First-principles data

At the GW (G0W0 from r2SCAN) level, Cu2InAlSe4 [I-4] shows a calculated energy gap of 1.48 eV.
At the r2SCAN level, the Mössbauer signal from 197Au nuclei in La2NiAuZn [P2_1/m] shows an electric quadrupole splitting at the gold nucleus of 2.35 mm/s, an Au-site Vzz of 21.7 ×10²¹ V/m² and an EFG asymmetry parameter η at the Au site of 0.37.
According to r2SCAN+SOC, MgCrRh2 [P4/mmm] has a Cr orbital moment for magnetization along the c axis of 0.002 μB and a μ_orb of Cr (spins ∥ a) of -0.001 μB.
At the r2SCAN level, MgBe2Se3 [Cc] (remark: signs depend on the cell's orientation) shows a 13 component of the linear electro-optic tensor r of 0.06 pm/V and a 23 component of the linear electro-optic tensor r of 0.02 pm/V.
At the r2SCAN level, Rh2PtB2 [Cc] shows a Pt-site Vzz of -9.70 ×10²¹ V/m² and an EFG asymmetry parameter η at the Pt site of 0.65.
According to r2SCAN+SOC, electrons in 51R-SiC [R3m] has a (S²σ/τ)_max at T = 300 K of 12 ×10¹⁰ W/(m K² s), a (S²σ/τ)_max at T = 600 K of 34 ×10¹⁰ W/(m K² s) and a (S²σ/τ)_max at T = 900 K of 57 ×10¹⁰ W/(m K² s).
At the HSE06+SOC level, conduction-band electrons in Na2P2S6 [P2_1/m] shows a (S²σ/τ)_max at T = 600 K of 15 ×10¹⁰ W/(m K² s) and a (S²σ/τ)_max at T = 900 K of 16 ×10¹⁰ W/(m K² s).
According to r2SCAN+U, InW2O2F6 [Cm] has a modulus of the W atomic spin moment with SO coupling of 0.67 μB, a modulus of the O atomic spin moment with SO coupling of 0.12 μB and a total ms (with SOC) of 2.93 μB per formula unit.
According to r2SCAN, NiPt [R-3m] has a Pt-site Vzz of 2.32 ×10²¹ V/m² and an EFG asymmetry parameter η at the Pt site of 0.00.
At the r2SCAN+SOC level, Cr3CoAs4 [P2/m] shows an anisotropy constant K of 0.10 MJ/m³, an anisotropy energy E_ani of 0.020 meV per magnetic atom, a magnetocrystalline anisotropy field μ₀H_A of 0.73 T, a hardness parameter κ of 1.03 and an upper bound on (BH)_max of 24 kJ/m³.
At the r2SCAN level, La2ZnAl2 [C2/m] shows a cell volume per atom of 25.6 Å³/atom.
At the r2SCAN+rVV10 level, the Ti2AlN (0001)/MgSc2S4 (100) interface shows a minimum interfacial distance of 2.44 angstrom and an interface dipole barrier of 0.95 eV.
At the r2SCAN level, CuAlS2 [P-4m2] shows a n (E ⊥ c) of 2.416 and a refractive index nc (E ∥ c) of 2.493. Measurements on CuAlS2 (chalcopyrite, I-42d) find a refractive index of 2.4.
At the r2SCAN+SOC level, CoPt4Cu5 [P-1] shows an orbital moment of Co with magnetisation in the [1 −0.43 −0.63] direction of 0.035 μB and an orbital moment of Co with magnetisation in the [1 0.14 0.60] direction of 0.035 μB.
At the r2SCAN+rVV10 level, AgBiGeTe3 [P2_1/m] shows a density of states at the Fermi level with spin-orbit coupling of 0.21 per eV per atom.
According to r2SCAN, CaAu2Zn3 [P6/mmm] has an Au-site Vzz of -10.3 ×10²¹ V/m² and an EFG asymmetry parameter η at the Au site of 0.00.
At the HSE06+SOC level, p-type carriers in double perovskite Ba2LuNbO6 shows a S (900 K, doping 1e+18 cm⁻³) of 868 μV K⁻¹, a S (900 K, doping 1e+19 cm⁻³) of 670 μV K⁻¹, a S (900 K, doping 1e+20 cm⁻³) of 472 μV K⁻¹ and a S (900 K, doping 1e+21 cm⁻³) of 274 μV K⁻¹.
At the r2SCAN+rVV10 with HSE06 band edges level, P21/m Bi2In4S9(001) on Fdd2 Sr3P4(010) (remark: this method missed its lab check) shows a band offset CBM(film) − CBM(substrate) of -0.68 eV.
At the r2SCAN level, KRuV2O8 [C2/m] shows an effective mass of holes in the b direction of 2.3 m0 and a m* of holes at 20° from the a-axis of 18 m0.
At the r2SCAN level, the 193Ir Mössbauer spectrum of Ca2IrCu3 [R-3m] shows an electric quadrupole splitting at the iridium nucleus of -4.74 mm/s, an Ir-site Vzz of -30.7 ×10²¹ V/m² and an EFG asymmetry parameter η at the Ir site of 0.00.
According to r2SCAN+rVV10 with HSE06 band edges, Si (100)/Bi2GeO5 (100) (remark: this method missed its lab check) has a band offset CBM(film) − CBM(substrate) of -0.11 eV.
At the r2SCAN with HSE06 band edges level, a holmium-for-silver substitution in Ag2GaBO4 [I-4] (site 2a at 0 0 0, in equilibrium with the phases into which the crystal would decompose) (remark: further charges may be stable) shows a ΔEf(q = +2) with the Fermi energy at the VBM of -0.46 eV.
According to r2SCAN+SOC, Hf2Ni9Zn [P4/mmm] has an anisotropy constant K of 0.11 MJ/m³ and an anisotropy energy E_ani of 0.10 meV per magnetic atom.
According to r2SCAN, Na6PuO6 [R-3] has a calculated band gap in the presence of spin-orbit coupling of 1.32 eV.
At the r2SCAN level, TlPbCo2Cl8 [R-3] shows a Dsw of 67 meV Å² and an exchange stiffness coefficient of 0.60 pJ/m.
At the HSE06+SOC level, SrYAgTe2Se [Cmcm] shows an intrinsic a-axis conductivity normalised by the relaxation time τ at 600 K of 9.1e-06 ×10¹⁸ per Ω m s, a conductivity-to-relaxation-time ratio (undoped, b direction, 600 K) of 5.5e-06 ×10¹⁸ per Ω m s and an intrinsic electrical conductivity in the c direction divided by the relaxation time at 600 K of 2.7e-06 ×10¹⁸ per Ω m s.
At the r2SCAN+SOC level, FePd12Sb3 [P4/mmm] shows a Fe orbital moment for magnetization along the c axis of 0.045 μB and a μ_orb of Fe (spins ∥ a) of 0.074 μB.
According to r2SCAN+rVV10, the ZnGa2O4 (100)/CdSnAs2 (100) interface has an interfacial work of separation of 0.83 J/m^2.
At the HSE06 level, an O_As center in CuGa2AsTe2 [I-4m2] shows an E(-1/+1) - E_VBM of 0.27 eV and an E_CBM - E(-1/+1) of 0.67 eV.
According to r2SCAN, HoCr4Al8 [I4/mmm] has a Néel temperature TN with the 4f magnetic moments neglected of 1710 K and a max. magnon speed of 130 km s⁻¹.
According to r2SCAN, the Mössbauer signal from 197Au nuclei in CaAu2Sb [Pmmm] has an electric quadrupole splitting at the gold nucleus of 3.89 mm/s, an Au-site Vzz of 35.9 ×10²¹ V/m² and an EFG asymmetry parameter η at the Au site of 0.37.
According to r2SCAN+SOC, VFeRhGa [F-43m] has an orbital moment μL of Fe for b-axis magnetisation of 0.036 μB, an orbital moment μL of Rh for b-axis magnetisation of 0.013 μB, a μ_orb of Fe (spins ∥ a) of 0.036 μB and a μ_orb of Rh (spins ∥ a) of 0.006 μB.